{"formula": "Ga₄Al₂PSb₅", "sg": "#156", "xc": "DFT (PBEsol)", "formation enthalpy [eV per atom]": -0.1}